Calculated properties

| formula | symmetry | system | method | remark | result |
|---|---|---|---|---|---|
| HfTiMn4 | F-43m | - | DFT (r2SCAN) | doubtful | lattice parameter along the a axis 6.905 Å |
| rhombohedral Al₈C₃N₄ | No. 166 | Br atom occupying a C lattice site (4-fold site), 1/9 substitution | DFT (r2SCAN) | - | substitution energy E_sub 3.95 eV |
| tetragonal La₃Ga₄Cl | No. 140 | F atom occupying a Cl lattice site, 1/4 substitution | DFT (r2SCAN) | - | average DOS within approximately ±0.4 eV of the Fermi level 0.347 states/eV per atom |
| monoclinic ScBi₃Se₆ | No. 11 | (010)-oriented surface, d_slab = 8.0 Å | hybrid DFT (HSE06) | - | calculated E_g (direct) 1.563 eV |
| V4W3Cr | P4/mmm | (110) surface, 6.4 Å film | hybrid DFT (HSE06) | doubtful: it includes the strain energy of another functional's geometry | E_surf 3.36 J m⁻² |
| trigonal MnSeF | No. 156 | 2D form, 1 ML | r2SCAN+rVV10 | - | magnetization M 1.33 μB/atom |
| monoclinic MgZn₅SSe₅ | No. 8 | Sb atom occupying a Zn lattice site (site 1 of 5), 1/15 substitution | DFT (LDA) | doubtful: the moment doesn't fit the electron count, so bands are partly filled on this k-mesh | total spin magnetic moment of the cell 0.865 μ_B; max. atomic spin moment m_s 0.226 μ_B |
| rhombohedral PdNiF₆ | No. 148 | (11-20)-oriented surface, d_slab = 7.4 Å | DFT (PBEsol) | - | max. atomic spin moment m_s 1.565 μ_B |
| orthorhombic ordered AgZn₂Al₀.₅Ga₀.₅Se₄ | No. 38 | - | PET-MAD-S 1.6 (machine-learned potential) | - | modulus of rigidity (Hill average) 22.73 GPa; Hill Young's modulus E_H 60.27 GPa; maximum zone-centre vibrational frequency of the computational cell 357.1 cm^-1; excess enthalpy over a mechanical mixture of I-42m AgZn₂AlSe₄ and I-42m AgZn₂GaSe₄ -0.057 meV atom⁻¹; Poisson's ratio from the Hill-averaged bulk and shear moduli 0.326; polycrystalline longitudinal elastic wave velocity v_l 4.081 km/s |
| Ag8PdZnAl2 | P4mm | middle pair | DFT (LDA) | doubtful: it includes the strain energy of another functional's geometry | energy of the pair relative to the two isolated defects -0.134 eV |
| hexagonal Ni₂AgIn | No. 187 | - | optB88-vdW | - | average DOS within approximately ±0.4 eV of the Fermi level 0.935 states/eV per atom |
| tetragonal LaGa₂Al₂ | No. 139 | Lu atom occupying a La lattice site, 1/9 substitution | DFT (r2SCAN) | - | substitution energy E_sub 1.26 eV |